crystal, symmetry, case, theory, remark, result, observed
tetragonal Au4BrN, I-4m2, at the lattice parameters of Au4NCl, r²SCAN, -, "mean nearest-neighbour distance 2.207 Å; ⟨dNN⟩ (Br site, 4-fold coordination) 2.770 Å", -
In2AlGaS6, R3, -, PBE, -, electron effective mass m* 0.11 m_e, -
cubic HfO6SnSr2, Fm-3m, 4.5 GPa, optB88-vdW, -, hole eff. mass (directional harmonic avg.) 1.191 m_e, -
rhombohedral Al2BrP, R-3m, 0.5 GPa, PBE, -, density of states within about 0.2 eV of the Fermi energy 0.431 states/eV per atom, -
trigonal HgS2Zn, P3m1, -, Stillinger-Weber (force field), without LO-TO splitting, highest optical phonon frequency at Γ 449 1/cm, -
orthorhombic BaO6SrZr2, Amm2, -, r²SCAN, -, V/N 14.6 Å³/atom, -
orthorhombic cobalt diantimonide, Pnnm, -, PBEsol, -, a 5.546 Å; b 6.329 Å; c-axis length 3.346 Å; density ρ 8.552 g/cm³; mean nearest-neighbour distance 2.516 Å; smallest separation between any cobalt atom and another atom 2.516 Å, "CoSb2 (arsenopyrite, P21/c): density = 8.37 g/cm³ (298 K)"
Nd2VB2, Pnma, -, PBE, -, V/N 20.3 Å³/atom, -
trigonal MoSSe3Ti, P3m1, at the lattice parameters of WMoSSe3, rev-vdW-DF2, -, density of states within about 0.2 eV of the Fermi energy 0.236 states/eV per atom, -
cubic BaH3In, Pm-3m, -, vdW-DF-cx, -, heat of formation -0.17 eV/atom, -
trigonal zinc silicon nitride, P3m1, "+2.4% (0001) biaxial strain, out-of-plane dimension fixed", PET-OMat-S (machine-learned potential), -, lowest zone-center optical phonon frequency (negative if imaginary) 182.5 1/cm, -
trigonal Al7N8Y, P3m1, -, PBE, -, V/N 11.5 Å³/atom, -
monoclinic SSeSn, Cm, biaxially strained by -0.8% in the (001) plane, PBE+D3(BJ), -, strain energy per atom 1.290 meV atom⁻¹; direction-averaged in-plane stress σip (positive for tension) -1.064 GPa, -
bcc iron, Im-3m, -, PBEsol, -, incompressibility 214 GPa, bulk modulus = 160 GPa (bcc)
hexagonal Mo3S8W, P-6m2, biaxially strained by +2% in the (0001) plane, PBE+D3(BJ), -, εzz (z normal to the (0001) plane) -0.650 %, -
hexagonal CIn2O, P-6m2, -, LDA, -, heat of formation -0.18 eV/atom, -